According to r2SCAN+rVV10, the band of the rock of CH3 bonded to Si (mixed with the bend of OH bonded to Si; the highest in wavenumber of 3 such; 4 modes per cell) at the reacting site after the step O-H* + SiMe3(NMe2) → O-SiMe3* + HNMe2 on hydroxylated α-cristobalite SiO2(101) (single silanols, 4.9 OH/nm²) (lateral cell size 1.6 nm²) (remark: such values missed their lab check in r2SCAN+rVV10; the product may have lower forms) has a harmonic wavenumber (intensity-weighted mean) of 874 cm-1 and a harmonic wavenumber with D in place of H of 759 cm-1.